## TiTa (P4/mmm), (101) surface, 10.3 Å film
HSE06 results
calculated bandgap: 0.0 eV

## tetragonal Co₂Mo₂W (No. 107)
HSE12 results
total magnetic moment per atom: 0.5 μB per atom

## monoclinic AgMgSe₂O₆ (No. 12), Bi substitutional on Se, 1 in every 6 substituted
AM05 results
remark: doubtful: it includes the strain energy of another functional's geometry
substitution energy: 0.4 eV

## hexagonal Zr₂BTe (No. 194)
PET-MAD-S 1.6 (machine-learned potential) results
remark: without LO-TO splitting
highest-frequency Γ mode without LO–TO splitting: 520 cm⁻¹

## tetragonal In₂AgNaTe₄ (No. 82), Pb substitutional on Ag, 1 in every 4 substituted
HSE06 results
calculated maximum gap around the Fermi energy: 1.083 eV
calculated occupied-unoccupied gap: 0.000 eV

## Ca2CuSb (I4/mmm)
PBEsol results
second-order elastic constant C44: 25.77 GPa
Poisson's ratio (Voigt–Reuss–Hill average): 0.244
polycrystalline longitudinal elastic wave velocity v_l: 4.316 km s⁻¹
speed of sound (shear waves, polycrystal): 2.512 km s⁻¹
Debye temperature Θ_D from the average sound velocity: 285.1 K

## tetragonal InRh₂Mg (No. 123), neutral In vacancy, 32-atom supercell, referenced to the pure elements
PET-OMAD-S (machine-learned potential) results
formation energy E_f: 3.9 eV

## cubic NiPdSb (No. 216), (110) slab, d_slab = 4.1 Å
PBEsol+DMFT results
largest paramagnetic-state d-shell local moment at long times: 0.163 Bohr magnetons
maximum instantaneous local moment of a d shell: 0.989 Bohr magnetons
effective mass enhancement: 1.408

## trigonal Nb₂ScBa₃O₉ (No. 164)
SCAN+rVV10 results
density of states within about 0.4 eV of the Fermi energy: 0.210 states/eV per atom

## α-cristobalite SiO2 (P41212), (001) surface, 8.8 Å film
r2SCAN results
electron affinity (EA): 4.0 eV
experiment: SiO2 (amorphous): electron affinity = 0.9 eV (298 K)

## orthorhombic Ga₅Co₂Ba (No. 71), (010) slab, d_slab = 13.7 Å
HSE06 results
density of states within about 0.2 eV of the Fermi energy: 0.369 states/eV per atom

## Cs4ZnAs2 (R-3m), (11-20) surface, 15.4 Å film
PBEsol results
E_vac − E_VBM: 2.4 eV